Calculated properties

Formula & Space group & System & Theory & Remark & Result \\
\hline
B-niobium pentoxide & C2/c & Pt$_\text{Nb}$ defect & DD-RSH-CAM & a further charge may be stable & maximum stable charge state, q$_{max}$ 2 e \\
Ge4Se3S & P-1 & interstitial O, an ordered alloy & r2SCAN+rVV10 with HSE06 band edges & a further charge may be stable; a lower state may be missing & maximum stable charge state, q$_{max}$ 0.00 e; minimum stable charge state -2 e \\